{"formula": "Ba2ZnTeO6", "sg": "Fm-3m", "xc": "DFT-r2SCAN", "atomic volume [A^3/atom]": 13.5}
{"formula": "H3C–Si(μ-CH2)Si–CH3 dimer structure strained by +2%", "xc": "VASP (PBE, half hole)", "Si 2p core-level shift of the left atom [eV]": 0.46, "Si 2p XPS shift of the right-hand atom [eV]": 0.46}
{"formula": "SrCu2O2", "sg": "I41/amd", "xc": "DFT-r2SCAN", "ρ [g/cc]": 5.61, "decomposition energy (negative if stable) [meV/atom]": 29, "cohesive energy per atom [eV per atom]": 4.58, "experiment": "density = 5.54 g/cm³ (single crystal, X-ray density, X-ray diffraction)"}
{"formula": "RbCaAs", "sg": "P4/nmm", "xc": "diffusion Monte Carlo on cohesion (with LDA's fixed nodes)", "DMC cohesive energy [eV per atom]": 2.85}
{"formula": "La2Ni5C3", "sg": "P4/mbm", "case": "(100) facet, spin-paired calculation", "xc": "DFT-r2SCAN", "surface energy [J m-2]": 1.91}
{"formula": "Ba2Sc2Cu13", "sg": "P-3m1", "xc": "DFT-r2SCAN", "ρ [g/cc]": 5.92, "decomposition energy (negative if stable) [meV/atom]": 56, "cohesive energy per atom [eV per atom]": 3.76, "DOS at the Fermi level [per eV per atom]": 0.69}
{"formula": "Sc2Zr3Pt3", "sg": "Cmcm", "xc": "DFT-r2SCAN", "total magnetic moment per atom [Bohr magnetons per atom]": 0.00}
{"formula": "ZrOI2", "sg": "R3m", "xc": "r²SCAN+rVV10", "ρ [g/cc]": 6.19, "decomposition energy (negative if stable) [meV/atom]": 174, "cohesive energy per atom [eV per atom]": 4.85}
{"formula": "CsN3", "sg": "P4/mmm", "xc": "r²SCAN+rVV10", "ρ [g/cc]": 3.30, "cohesive energy per atom [eV per atom]": 4.02, "experiment": "CsN3 (I4/mcm): density = 3.5 g/cm³ (approximate)"}
{"formula": "DyMgSi", "sg": "Pnma", "case": "(210) facet", "xc": "DFT-r2SCAN", "E_vac − EF [eV]": 3.84}
{"formula": "Na4BaO3", "sg": "C2/m", "xc": "DFT-PBEsol", "formation energy from the elements [eV per atom]": -1.52}
{"formula": "CsMgP", "sg": "P4/nmm", "xc": "r²SCAN+rVV10", "formation energy from the elements [eV per atom]": -0.81}